DFT results

amorphous Ga-Zn oxide (Ga:Zn = 1:1), O atom (bonded to 1 Ga and 3 Zn; 3.43 Å from the defect) at an O vacancy (charge 0; the missing O was bonded to 2 Ga and 1 Zn; nearest metals Ga at 1.2 Å, Ga at 1.6 Å, Zn at 2.1 Å, Zn at 2.8 Å and Ga at 3.2 Å)
functional: HSE06 on r2SCAN geometries
remark: such values missed their lab check; a learned potential made the glass
oxygen-17 quadrupolar coupling C_Q: 2.17 MHz

rutile GeO2 (P42/mnm), Tc on Ge's site, charge -1, spin 1, about D2h symmetry, nucleus: Ge with 6 O at 1.83 to 1.93 Å, 2.9 Å from the atom with the most spin, mean of 2 alike
functional: HSE06
remark: the isotropic part lacks core polarization
germanium-73 hyperfine tensor eigenvalue closest to zero: 4.60 MHz
⁷³Ge principal hyperfine coupling constant of intermediate magnitude: 4.77 MHz
⁷³Ge principal hyperfine coupling constant (largest in magnitude): 4.95 MHz

amorphous multicomponent oxide with In, Ga and Zn cations in a mole ratio of 3:1:2, In atom (bonded to 6 O; 3.53 Å from the defect) at an O vacancy with one H 2.8 Å away (charge -1; as H on metal; the missing O was bonded to 1 In, 1 Ga and 2 Zn; the metals nearest to the vacant site are Ga at 1.5 Å, In at 1.8 Å, Zn at 2.7 Å, Zn at 2.9 Å and Zn at 3.0 Å)
functional: r2SCAN
remark: not checked against measurements; a learned potential made the glass; it may ionize in a larger cell; metals trap two of the electrons, and in HSE06 such forms are almost never as stable as charge +1; without the cell's charged background, about 0.2 eV higher per unit of positive charge; with the core hole its sign may differ
ΔE_B(In 1s, initial state) with respect to the pristine-film In average: -0.02 eV
In 1s binding energy shift in the initial-state approximation, relative to the same atom without the defect: 0.03 eV

NiSi2 (Fm-3m), C migration by the interstitial mechanism, under 1 bar each of CH4 and H2, as if the solution stayed dilute and no compound formed
functional: PBEsol + harmonic transition-state theory on rescaled r2SCAN geometries and vibrations
remark: not checked against measurements
log10 permeability in atoms/(m·s) at 100 °C: -36.6
log10 permeability in atoms/(m·s) at 400 °C: -7.7
log10 permeability in atoms/(m·s) at 800 °C: 5.9

wurtzite gallium nitride, Zn-on-Ga substitution neighboring interstitial Be, charge +1, Cs symmetry, local vibrational mode: the 4th highest of 7, mostly of atoms other than the defect's Be, in a phonon gap
functional: r2SCAN
remark: its lab check passed, but had no case like this
harmonic vibrational wavenumber: 495 cm^-1

monoclinic zirconia (P2_1/c), Cl-on-O substitution neighboring a Hf-on-Zr substitution, charge 0, spin 1/2, on the O site with 3 Zr at a mean 2.09 Å, about C1 symmetry, nucleus: Zr with 6 O at 2.10 to 2.27 Å and 1 Cl at 2.44 Å, with the most spin
functional: HSE06
remark: hardly checked against measurements for such a metal; much of the isotropic part may be the PAW potential's error; the isotropic part is numerically unsure by about 3 MHz; the orbital term is left out, and may be large; the isotropic part lacks core polarization
⁹¹Zr isotropic hyperfine coupling constant: 61.4 MHz

first transition state in the aqueous cleavage of the Ge-Ge bond of Ge(GeH3)(OH)2-GeH3 (a cluster model of germanium) by F⁻, 1 further explicit water, etchant at 1 mol/L, associative path; at this point: Ge-F forms
functional: ωB97M-V/SMD//B3LYP-D4
Wiberg index of the scissile Ge–Ge bond to the leaving group: 0.94
central Ge atomic charge (IAO): 0.93 e
IAO partial charge of the leaving germanium atom: 0.27 e
forming-bond Ge–F Wiberg index: 0.14

bare RuAl(110), ordered monolayer of the carboxylic acid C12H24O3 (R-COOH → RCOO* + ½ H2, R = 11-hydroxyundecyl), 5.32 molecules per nm², 2 per cell
functional: r2SCAN+rVV10 on rev-vdW-DF2 geometries
remark: not checked against measurements; r2SCAN+rVV10's magnetism here may be an artefact
ΔE_rxn per molecule (vs uncoated surface + gas, negative if favourable): -2.50 eV
work function of the bare surface: 4.81 eV

amorphous InGaZnO4 (cooled at 3 K/ps), O atom (bonded to 2 In and 2 Ga; 3.13 Å from the defect) at an O vacancy holding one H (charge -1; as H on metal; the missing O was bonded to 1 In, 1 Ga and 1 Zn; nearest metals Zn at 1.7 Å, In at 2.0 Å, Ga at 2.6 Å, Ga at 3.4 Å and Ga at 3.6 Å)
functional: r2SCAN
remark: not checked against measurements; a learned potential made the glass; metals trap two of the electrons, and in HSE06 such forms are almost never as stable as charge +1; without the cell's charged background, about 0.2 eV higher per unit of positive charge; with the core hole its sign may differ
ΔE_B(O 1s, initial state) with respect to the pristine-film O average: 0.60 eV
O 1s binding energy shift in the initial-state approximation, relative to the same atom without the defect: -0.12 eV

HF* → F* + H* on Si-terminated tetragonal MoSi2(112) with 9.7 F/nm² precoverage, surface cell area 1.24 nm²
functional: rev-vdW-DF2
remark: not checked against measurements; the surface itself rearranges; may include a further rebuilding of the surface
ΔE of reaction with adsorbates at infinite separation: -0.71 eV

a-InGaO (In:Ga = 1:2), Ga atom (bonded to 4 O; 2.87 Å from the defect) at interstitial H (charge -1; as a hydroxyl; nearest metals Ga at 2.4 Å, Ga at 2.6 Å, In at 2.7 Å, Ga at 2.9 Å and In at 2.9 Å)
functional: r2SCAN
remark: not checked against measurements; a learned potential made the glass; metals trap two of the electrons, and in HSE06 such forms are almost never as stable as charge +1; includes a lasting rearrangement of the glass; without the cell's charged background, about 0.2 eV higher per unit of positive charge; with the core hole its sign may differ
ΔE_B(Ga 1s, initial state) with respect to the pristine-film Ga average: 0.20 eV
Ga 1s binding energy shift in the initial-state approximation, relative to the same atom without the defect: 0.01 eV

bare RuO2(110), etch step *OH + *OH → *O + H2O(g) (H2O forming from OH and a neighbouring OH; once the site has reacted with 2 HBr), 1.18 nm² cell
functional: RPBE//r2SCAN+rVV10
remark: not checked against measurements; its electronic state is in doubt; r2SCAN+rVV10's magnetism here may be an artefact; the initial surface may have a lower form
ΔE to the separated products: 1.92 eV
E_rxn to the adsorbed product state: 0.82 eV

a-GaZnO (Ga:Zn = 5:1), O atom (bonded to 2 Ga and 1 Zn; 2.88 Å from the defect) at an O vacancy with one H 2.2 Å away (charge -1; as H on metal; the missing O was bonded to 2 Ga and 1 Zn; the metals nearest to the vacant site are Ga at 1.6 Å, Ga at 1.7 Å, Zn at 2.4 Å, Ga at 3.0 Å and Ga at 3.1 Å)
functional: LAK on r2SCAN geometries
remark: such values missed their lab check; a learned potential made the glass; metals trap two of the electrons
oxygen-17 quadrupolar coupling C_Q: 5.56 MHz

Ti substituting for Si at the coincidence interface of tetragonal MoSi2(110) with Ti-terminated TiN(111), one solute atom per 0.71 nm², with TiN strained 0.9% and 0.6% to fit a 4:9 surface-cell match at 0.1° rotation
functional: r2SCAN
remark: not checked against measurements; an idealized interface, with no sites tried inside the TiN; the conductor would break within itself first
ΔE_FS of a substitutional solute, bulk MoSi2 site to MoSi2 fracture surface (negative if bound): -1.48 eV

Si–O bond cleavage in the low-k organosilicate cluster model Si(CH3)2(OH)–OSiH3 by OH⁻ with N(CH3)4⁺ in aqueous solution, associative mechanism, 3 additional explicit waters, preformed etchant complex at 1 mol/L
functional: ωB97M-V/C-PCM//B3LYP-D4
remark: this method missed its lab check; the change with temperature is unreliable
log10 of the per-bond transition state theory rate in s⁻¹ at 80 °C with 1 M preformed etchant complex: 4.1

monoclinic HfO2 (P21/c), Os on Hf's site, charge +2, spin 1, about C1 symmetry, nucleus: O with 1 Os at 2.02 Å and 3 Hf at 2.23 to 2.35 Å, 2.02 Å from the atom with the most spin
functional: HSE06
principal component of A(¹⁷O) with the smallest absolute value: -4.19 MHz
¹⁷O HFC principal value A_ii (second largest in magnitude): 5.18 MHz
¹⁷O HFC principal value A_ii (greatest in magnitude): -13.7 MHz
core-polarization contribution to the ¹⁷O isotropic hyperfine coupling constant: 4.88 MHz

hydroxylated wurtzite ZnO(10-10), with 3.0 terminal OH, 3.0 bridging OH and 3.0 H2O per nm², O atom (in C5HF6O2; bonded to C) of reacted hexafluoroacetylacetone (enol) (split into C5HF6O2 (on Zn) and H (on O)), coverage 0.75 per nm²
functional: r2SCAN ΔSCF on r2SCAN+rVV10 geometries
remark: not checked against measurements; other products may be lower
O 1s XPS binding-energy shift relative to O bonded to C in gaseous 1,1,1,5,5,5-hexafluoro-2,4-pentanedione: -2.30 eV
initial-state part of the O 1s shift (relative to O bonded to C in gaseous Hhfac): -0.89 eV
final-state relaxation contribution to the O 1s core-level shift, referenced to O bonded to C in the free Hhfac molecule: -1.41 eV

reaction Ir(C2H4)2(acac)(g) + N2H4(g) → Ir(s) + 5/2 C2H4(g) + 2 HCN(g) + 2 CO(g) + 7/2 H2(g), acac: acetylacetonate
functional: optB88-vdW//rev-vdW-DF2
remark: this method missed its lab check, putting depositions too far uphill
electronic contribution to the reaction energy: 5.12 eV
reaction Gibbs energy at 200 °C with all gaseous species at partial pressures of 1 bar: -1.63 eV
reaction Gibbs energy at 300 °C with all gaseous species at partial pressures of 1 bar: -2.80 eV
reaction Gibbs energy at 400 °C with all gaseous species at partial pressures of 1 bar: -3.96 eV

bare C54-phase TiSi2(001), surface Ti atom (bonded to 8 Si, and to Cl of the adsorbate; 0.1 Å above the adsorbate-free surface's top heavy atom; one of 2 alike) beside intact adsorbed MoOCl4, adsorption density 0.64 nm⁻²
functional: r2SCAN ΔSCF on r2SCAN+rVV10 geometries
remark: its lab check passed, but had no case like this; the thin slab distorts; the surface is metastable, as it has a lower form; partly dissociated, with a bond stretched by over 18%; its calibration, in a metal, may not carry over; at best metastable, as a reacted form is lower; may include a change of magnetic state
Ti 2p3/2 core-level binding energy relative to E_F (calibrated against one experimental peak): 453.74 eV

Rh (Fm-3m), N-N pair (interstitial N), 108-site supercell
functional: r2SCAN
remark: not checked against measurements
E_bind for the most energetically favourable geometry found (positive if bound): -0.019 eV

α-cristobalite SiO2(101) with OSiMe3 and OH coverages of 2.4 and 2.4 nm⁻², intact adsorbed TiBr4, adsorption density 0.61 nm⁻²
functional: r2SCAN on r2SCAN+rVV10 geometries
remark: one of several forms of this termination
vacuum level with the adsorbate relative to that of the adsorbate-free surface: 0.46 eV

β-Si3N4(10-10) with 4.5 NH2 and 4.5 NH per nm², C atom (in CHO2; bonded to H and 2 O) of the adsorbed product of the step NH2* + HCOOH → O2CH* + NH3, coverage 0.76 per nm²
functional: r2SCAN+rVV10
remark: the product may have lower forms
d_C-H: 1.10 angstrom
smallest bonded C–O distance: 1.21 angstrom
longest C–O bond length: 1.32 angstrom
z − z(top heavy atom of the adsorbate-free surface): 0.7 angstrom

substrate-free film of 7 cation layers cut parallel to (0001) from a wurtzite-type GaN crystal (P63mc), 2×2 lateral cell, 3 adsorbed OH⁻ on the positive polar face and 3 H⁺ on the negative one, 1 Sc on Ga sites per 35 Å² in the first cation layer of the positive face
functional: r2SCAN on r2SCAN+rVV10 geometries
remark: the same calculation in r2SCAN+rVV10 missed its lab check
dopant segregation energy referenced to the mid-film site, negative when segregation is favored: -2.001 eV per Sc

rock-salt magnesium oxide, Pd-on-Mg substitution, charge +1, spin 1/2, about D4h symmetry, nucleus: Pd with 6 O at 2.05 to 2.21 Å, part of the defect and with the most spin
functional: HSE06
integrated spin magnetization in the atom's Voronoi volume: 0.612 electrons
p contribution to the site's PAW-sphere spin magnetisation: -0.004 electrons
atomic d spin population ρ_d (PAW sphere): 0.617 electrons

dimolybdenum carbide (Pbcn), Zn diffusion by exchange with a vacancy, on the Mo site, paired with a V_Mo, axes a < c < b
functional: optB86b-vdW on r2SCAN geometries
remark: not checked against measurements
E_b(solute–vacancy), with E_b > 0 for attraction: 0.23 eV

the reaction MoI4* + Si* → MoI3* + SiI* on Mo(110) precovered with 10.7 Si per nm², 1.12 nm² cell
functional: rev-vdW-DF2
remark: this method missed its lab check on clean surfaces' barriers; an adsorbed state may be short-lived; a lower path, on which other bonds change too, may exist
E_TS − E_IS, with the reactants adsorbed separately as the initial state: 0.63 eV

AuAl2 (Fm-3m), S trapped at a vacancy of Al
functional: RPBE on rescaled r2SCAN geometries
remark: not checked against measurements; the lowest interstitial has a host atom off its site, which may take a high barrier to reach; in the undisturbed crystal it would dissolve less, bind to vacancies more strongly and perhaps move faster
log10 of the vacancy concentration per host atom required to trap 50% of the S at 100 °C: -22.1
log10 of the vacancy concentration per host atom required to trap 50% of the S at 400 °C: -12.3
log10 of the vacancy concentration per host atom required to trap 50% of the S at 800 °C: -7.7

aqueous cleavage of the Si-O bond of Si-OH at a bridgehead of the cage Si(OSiH2O)3SiH (a cluster model of SiO2) by water (helped by H3PO4), extra explicit waters: 3, etchant: 1 M, mechanism: associative
functional: ωB97M-V/SMD//B3LYP-D4
remark: this method missed its lab check
ΔG(separated reactants → reactant complex) at 25 °C: 17.2 kJ mol⁻¹
G(TS1) − G(separated reactants) for Si–O formation at 25 °C: 68.0 kJ mol⁻¹
G_rel of the intermediate (adduct, 25 °C, separated reactants as reference): 59.9 kJ mol⁻¹
relative Gibbs energy of TS2 at 25 °C (Si-O cleavage and 2 H transfers, separated reactants set to zero): 79.4 kJ mol⁻¹
G_rel of the product complex (25 °C, reference: infinitely separated reactants): 32.4 kJ mol⁻¹

intermediate of the gas-phase ligand exchange Rh(hfac)(CO)2 + Si2H6 → RhH(CO)2 + CF3C(O)CHC(CF3)OSiH2SiH3, singlet, whose only reacting bonds are the old Rh-O and the new Rh-H; hfac: hexafluoroacetylacetonate
functional: PW6B95-D3(BJ)//ωB97X-D3(BJ)
remark: not checked against measurements
enthalpy minus the summed enthalpies of the isolated reactants, all at 298 K: -2.7 kJ mol⁻¹

bare Cu(111), one impact of a neutral 5 eV F atom, incident along the normal, on a line that passes 0.71 Å from Cu at the top and 1.90 Å from Cu at the top, slab at 0 K, depths below the host's highest atom, negative above it
functional: r2SCAN molecular dynamics
remark: the total energy wasn't well conserved; one trajectory, not a mean
projectile's kinetic energy 44.3 fs into the simulation: 4.64 eV
projectile's kinetic energy 53.5 fs into the simulation: 4.45 eV
projectile's kinetic energy 159.4 fs into the simulation: 1.90 eV
projectile's kinetic energy 336.9 fs into the simulation: 1.85 eV
projectile's kinetic energy 482.2 fs into the simulation: 1.35 eV
projectile's kinetic energy 686.2 fs into the simulation: 0.62 eV

In2O3 (amorphous), O atom (of a hydroxyl; neighbours In at 2.23 Å (which has 5 O), In at 2.31 Å (5 O), In at 2.38 Å (5 O); H at 0.980 Å; 0.98 Å from the defect) at interstitial H (charge +1; as a hydroxyl; nearest metals In at 2.6 Å, In at 2.7 Å, In at 2.8 Å, In at 2.9 Å and In at 2.9 Å)
functional: LAK on r2SCAN geometries
remark: such values missed their lab check; a learned potential made the glass
oxygen-17 quadrupolar coupling C_Q: -6.10 MHz
quadrupolar asymmetry parameter η_Q: 0.47

trimolybdenum silicide (Pm-3n), Pt-on-Mo substitution
functional: r2SCAN
remark: not checked against measurements
solution energy of Pt relative to bulk Pt and bulk Mo: 1.29 eV